First-principles data

Zr₂MoC₃ [P6₃/mmc, hexagonal]; r2SCAN; energy of formation -0.72 eV/atom
Ni₈BeGe₃ [Pm, monoclinic]; r2SCAN; energy of formation -0.27 eV/atom
Pb₂TiO₄ [P4₂/mbc, tetragonal]; HSE06; energy of formation -1.99 eV/atom
CdIn3AsSe4 [R3m]; HSEsol; energy of formation -0.60 eV/atom
PbGe₃O₈ [P3̄m1, trigonal]; r2SCAN; energy of formation -1.53 eV/atom
TlBiO₂ [Pm, monoclinic]; rev-vdW-DF2; energy of formation -0.99 eV/atom
Ni₂SbTe₂ [P6₃/mmc, hexagonal]; r2SCAN+rVV10; energy of formation -0.28 eV/atom
LaTaO₄ (lanthanum orthotantalate) [Pca2₁, orthorhombic]; r2SCAN; energy of formation -3.51 eV/atom
ZnMnS₂ [P4̄m2, tetragonal]; r2SCAN+rVV10; energy of formation -1.03 eV/atom
LiSm₃SiSe₃S₄ [P6₃, hexagonal]; HSE06; energy of formation -1.81 eV/atom
Li₅Pd₄Pt [R3̄m, rhombohedral]; r2SCAN; energy of formation -0.46 eV/atom
L12 TiNi₃ [Pm3̄m, cubic]; r2SCAN; energy of formation -0.45 eV/atom; vs measured: TiNi3 (P63/mmc): formation enthalpy -138.8 kJ/mol (298 K)